DFT results

With DFT-PBEsol, we obtain for a neutral missing Pb atom (site 3 of 4) in triclinic Pb4SnZnTe6 (space group P1) (36 atoms/cell) a mean outward relaxation of the nearest neighbours around the defect of -0.023 Å and a displacement d_max of the most displaced host atom of 0.863 Å.
Calculations on a neutral Sn vacancy (site 1 of 2) in TiSn4Se10 (space group P-3m1) (45-atom cell) with HISS (remark: doubtful: the cell's symmetry or starting geometry may have kept it from a lower structure) yield a calculated HOMO-LUMO gap of 0.029 eV.
With DFT (r2SCAN), we obtain for a neutral missing F atom in cubic vanadium(III) fluoride (VF3) (space group Pm-3m) (32-atom simulation cell, F-rich chemical potentials) (remark: doubtful) an E_form of 4.8 eV.
Calculations on AuAg5In2 (space group Pbam) with DFT (r2SCAN) yield a DOS within ~0.4 eV of E_F of 0.276 states/eV per atom.
Calculations on Ba4Sc2TaSnO12 (space group I4/mmm) with SevenNet-l3i5 (machine-learned potential) yield a ΔH_f of -2.8 eV atom⁻¹.
Calculations on hexagonal Sc3Hf3MnTe2 (space group P-62m) with MACE-MPA-0 (machine-learned potential) yield a G_VRH of 34.29 GPa, a Hill-averaged Young's modulus of 87.47 GPa, an elastic stiffness constant C11 of 104.0 GPa, an elastic stiffness constant C12 of 51.27 GPa, an elastic stiffness constant C13 of 42.13 GPa and an elastic stiffness constant C33 of 106.1 GPa.
Calculations on a neutral C antisite on the Si site (next to 1 C) in orthorhombic GeSi4C (space group Imm2) (30 atoms/cell) with DFT (r2SCAN) yield a DOS within ~0.4 eV of E_F of 0.024 states/eV per atom.
With r2SCAN+D4+SOC, we obtain for monoclinic Hg3Se2Te(010) surface (space group Cc) (t_film = 20.0 Å) (remark: doubtful: it includes the strain energy of another functional's geometry) a surface energy of 0.3 J/m².